Q: What does transition-state theory on rev-vdW-DF2//r²SCAN+rVV10 (no better than guessing on published processes) give for the initial uptake of RuO4 after the inhibitor CF3COOH (100 Pa; a full layer wherever it stays) on bare Cu(111) versus methylated amorphous SiO2 (SiOCH model) with 2.8 Si-CH3 per nm² and 1.4 OH per nm² (precursor at 10 Pa) (remark: this method missed its lab check on sticking probabilities; first steps on ideal surfaces, not a film's selectivity; one patch of a glass that a learned potential made; the slab may have a lower form; this approach missed its lab check on selectivity; uptake on Cu(111) may be too low; uptake on SiOCH may be too low)?
A: The log10 of the uptake selectivity for Cu(111) over SiOCH (ratio of rates) at 350 °C is 10.6.